crystal	symmetry	case	functional	remark	result
SrV4O10	P-1	-	r²SCANh	-	calculated E_gap (HOMO-LUMO) 1.958 eV; maximum atom-resolved spin moment 0.741 μB
CuMoO4-III	-	Hf replacing Cu, 1-in-4 replacement	HSE06 hybrid DFT	not the ground state	calculated E_gap (HOMO-LUMO) 0.000 eV; net magnetic moment of the simulation cell (spin only) 1 μB; maximum atom-resolved spin moment 0.530 μB
Ti2VO5	C2/c	neutral O vacancy defect (next to 3 Ti and 1 V), 32-site supercell	r2SCAN meta-GGA	-	calculated E_gap (HOMO-LUMO) 0.000 eV
antiperovskite Ca3SnO	Pm-3m	Na replacing Ca, 4.76% Na doping	DFT (PBEsol)	-	calculated E_gap (HOMO-LUMO) 0.000 eV
InAlB2N4	Pmm2	neutral B vacancy defect, 32-site supercell	HSE06 hybrid DFT	doubtful	calculated E_gap (HOMO-LUMO) 0.189 eV
Ag2HgGeTe4	I-4	neutral Ag vacancy defect (site 2 of 2), 32-site supercell	DFT-LDA	-	calculated E_gap (HOMO-LUMO) 0.000 eV
Fe3Al2Si3	P-1	Te replacing Al (13-fold site), 1-in-8 replacement	TASK	doubtful	calculated E_gap (HOMO-LUMO) 0.074 eV
epsilon-InSe	P-6m2	Cu substituting for In (site 2 of 2), 1 in 16	DFT (PBEsol)	-	calculated E_gap (HOMO-LUMO) 0.000 eV
SrCaSb	I4/mmm	-	DFT (PBEsol)	-	calculated E_gap (HOMO-LUMO) 0.000 eV
AsTe2	C2/m	Br replacing Te (3-fold site), 1-in-24 replacement	DFT-LDA	-	calculated E_gap (HOMO-LUMO) 0.000 eV
SnGe10Si	Cm	neutral Si interstitial, 36-atom cell	r2SCAN meta-GGA	-	calculated E_gap (HOMO-LUMO) 0.000 eV
In4Al3P7	R3m	neutral Al interstitial, 42-atom cell	HSE06 hybrid DFT	-	calculated E_gap (HOMO-LUMO) 0.000 eV
InAl7As8	Pmm2	neutral As-on-Al antisite (site 3 of 5), 32-atom cell	B3PW91	-	calculated E_gap (HOMO-LUMO) 0.803 eV
In4GaAs2Sb3	I-4m2	-	TPSSh	-	calculated E_gap (HOMO-LUMO) 0.086 eV
MgZn3Se2Te2	P3m1	Fe replacing Zn (next to 1 Se and 3 Te), 1-in-12 replacement	HSE06 hybrid DFT	-	calculated E_gap (HOMO-LUMO) 1.599 eV; net magnetic moment of the simulation cell (spin only) 4 μB; maximum atom-resolved spin moment 3.517 μB
SnGe8Si3	P3m1	P replacing Ge (site 1 of 8), 1-in-32 replacement	r2SCAN meta-GGA	doubtful: the moment doesn't fit the electron count, so bands are partly filled on this k-mesh	calculated E_gap (HOMO-LUMO) 0.000 eV
K3YB2O6	Pnnm	P replacing O (site 2 of 2), 1-in-24 replacement	DD-RSH-CAM	-	calculated E_gap (HOMO-LUMO) 4.217 eV; net magnetic moment of the simulation cell (spin only) 1 μB; maximum atom-resolved spin moment 0.296 μB
In7P3AsSb3	Cm	Si substituting for P (site 2 of 3), 1 in 9	r²SCAN+SOC	-	calculated E_gap (HOMO-LUMO) 0.000 eV
YCd2BiO6	R3	neutral native O interstitial, 30-site supercell	DD-r²SCANH	-	calculated E_gap (HOMO-LUMO) 2.762 eV
Nb2O5	P-1	Co replacing Nb, 1-in-8 replacement	optB88-vdW	-	calculated E_gap (HOMO-LUMO) 0.000 eV
Bi2Sb4Se3Te6	P1	-	optPBE-vdW	-	calculated E_gap (HOMO-LUMO) 0.149 eV
tetradymite-type Sb2SeTe2	-	-	rVV10	-	calculated E_gap (HOMO-LUMO) 0.128 eV
cubic GaSb	-	Br replacing Sb, 1-in-16 replacement	r2SCAN meta-GGA	-	calculated E_gap (HOMO-LUMO) 0.000 eV
CuHg2AlSe4	I-4	In replacing Hg (site 1 of 2), 1-in-8 replacement	DFT-LDA	-	calculated E_gap (HOMO-LUMO) 0.000 eV
CsNa2Bi	P-3m1	Te replacing Bi, 1-in-8 replacement	r2SCAN meta-GGA	-	calculated E_gap (HOMO-LUMO) 0.000 eV
MnAl5	P-62m	neutral Al vacancy defect (next to 10 Al and 2 Mn), 36-site supercell	DFT (PBEsol)	doubtful: the moment doesn't fit the electron count, so bands are partly filled on this k-mesh	calculated E_gap (HOMO-LUMO) 0.000 eV
InGa4AsSb4	Cm	-	DFT-LDA	-	calculated E_gap (HOMO-LUMO) 0.000 eV
In7AlP2Sb6	Pm	Hf replacing In (site 3 of 7), 1-in-14 replacement	DFT (PBEsol)	-	calculated E_gap (HOMO-LUMO) 0.000 eV
stannite-type Cu2CdSnTe4	-	Si replacing Te, 1-in-16 replacement	DFT-LDA	-	calculated E_gap (HOMO-LUMO) 0.000 eV
In7NP6	Imm2	neutral P vacancy (site 2 of 3), 28-atom cell	DFT-LDA	-	calculated E_gap (HOMO-LUMO) 0.000 eV
Mg2SeTe	R3m	Bi substituting for Se, 1 in 16	HSE06 hybrid DFT	-	calculated E_gap (HOMO-LUMO) 1.231 eV; net magnetic moment of the simulation cell (spin only) 1 μB; maximum atom-resolved spin moment 0.331 μB
RbIO3	Pmn21	F substituting for O (2-fold site), 1 in 24	DFT (PBEsol)	-	calculated E_gap (HOMO-LUMO) 0.366 eV